Simulation summary

Within DFT (PBE), La3Mn2As2F7 (space group Imm2) is found to have a maximum atomic magnetic moment μ_max of 3.52 Bohr magnetons, a J_s of 0.00 T and a min(E_non-FM) − E_FM of -336 meV per magnetic atom. Within r2SCAN meta-GGA, Be3N5ReZn (space group #9) is found to have an E_f of -0.63 eV per atom. Bi6Mn6Zn (space group #189) was studied in r2SCAN meta-GGA, where its magnetization M equals 1.86 μ_B/atom. Within HSE06 hybrid DFT, LuHfTaO6 (space group P-1) is found to have a calculated bandgap energy of 5.49 eV.